DFT results

Calculations on neutral Va_Co in Ti₂Co₂Ni₂GaAl (P4̄m2) (32-atom cell, from the pure elements) with PET-OMat-S (machine-learned potential) yield a formation energy of 1.0 eV.
Calculations on Cu₄Zn₂Si₂TeSe₇ (P1) (close pair) with HSE06 (remark: doubtful: the cells may differ in a second way, such as a distortion that only some of them made, so their differences needn't come from the stated change) yield a calculated largest gap near E_F of 1.518 eV and a calculated electronic gap between occupied and empty levels of 1.518 eV.